| compound | case | functional | remark | result |
|---|---|---|---|---|
| H₃PO₄-induced splitting of Zr(OH)₃-OZr(OH)₃ (ZrO₂ model cluster) at its Zr–O bond under aqueous conditions | no explicit water beyond the model, etchant concentration 1 mol·L⁻¹, initial binding of the new group at the metal | ωB97M-V/SMD//B3LYP-D4 | this method missed its lab check; the metal has fewer neighbors than in many solids, so may react far more easily than its film; the metal may hold too few waters; ωB97M-V's barriers on metals are below measured ones; forms with a further bridge, which can be much lower, were left out | gas-phase ΔE_el part of the activation Gibbs energy at 25 °C 38.5 kJ mol⁻¹; continuum solvation contribution to the Gibbs energy of activation at 25 °C 22.6 kJ mol⁻¹; ZPE part of the Gibbs barrier (25 °C) -4.6 kJ mol⁻¹; ΔH_therm contribution to ΔG‡(25 °C) -2.5 kJ mol⁻¹; −TΔ‡S (25 °C) 4.5 kJ mol⁻¹ |
| SiH₃N(CH₃)₂(a) → SiH₂N(CH₃)₂(a) + H(a) on Si-terminated t-WSi₂(112) predosed to a coverage of 14.5 F atoms/nm² | 1.24 nm² surface supercell | r²SCAN+rVV10//rev-vdW-DF2 | the same calculation in rev-vdW-DF2 missed its lab check on clean surfaces' barriers; the surface itself rearranges; the layer rearranges into a higher form than its reference, and a lower one may exist; the layer has a lower arrangement that the search missed; may include a further rebuilding of the surface | barrier height from the adsorbed reactant to the transition state 0.94 eV |
| AlCl₃* → AlCl₂* + Cl* on Co(0001) | - | rev-vdW-DF2 | this method missed its lab check; it probably has a faster way to split; an earlier saddle may be higher; a reactant or product has no intact minimum | E_TS − E(gas-phase reactant) -1.82 eV |
| gas-phase negative ion formation via e⁻ + ZrF₄(CO) → ZrF₃(CO)⁻ + F | - | CCSD(T)//ωB97X-D3(BJ) | not checked against measurements | thermodynamic energy threshold E_thr at 0 K 5.01 eV |